First-principles data

Task: estimate the PET-OMat-S (machine-learned potential) result for NaAuH$_2$O$_2$ in Pm, #6 (under an applied pressure of 12 GPa) (remark: doubtful: it relaxed to a cell whose proportions differ from the given one's by over 8%).
Answer: volume 9.5 Å³ per atom

Q: What does vdW-DF2 give for HfTe$_2$ in P$\bar{3}$m1, #164 (remark: without LO-TO splitting)?
A: The highest zone-center phonon frequency is 151 cm⁻¹.

Q: What does PET-OMat-S (machine-learned potential) give for Cd5ZnS6 in Cm?
A: The volume is 25.1 Å³ per atom.

Q: What does WC give for CdAlS2Cl in P2/m?
A: The hole mass (harmonic mean over directions) is 1.139 m_e.